First-principles data

- AlGa2InP4 [P-42m, no. 111], +1% isotropic strain within the (001) plane: MS2 volume 22 Å³/atom
- La2TeSeS [P2/m]: r2SCAN+D3(BJ) volume 34 Å³/atom
- CrMo2S2Se4 [P3m1, no. 156], -2% isotropic strain within the (0001) plane: r2SCAN+rVV10 (remark: not the ground state; doubtful) volume 19 Å³/atom
- InIr7 [Fm-3m, no. 225]: PET-OMat-S (machine-learned potential) volume 15 Å³/atom